formula; case; functional; Ti–N distance to the leaving group [Å]; unsigned wavenumber of the imaginary mode [cm-1]
fourth transition state in the aqueous cleavage of the Ti-N bond of Ti(OH)3-NHTi(OH)3 (a cluster model of the oxidised surface of a nitride of Ti) by H2O2 (keeping its O-O bond); "3 further explicit waters, etchant at 1 mol/L, a path on which the metal first binds the new group; at this point: Ti-N breaks and H transfer"; B3LYP-D4/C-PCM; 3.124; 88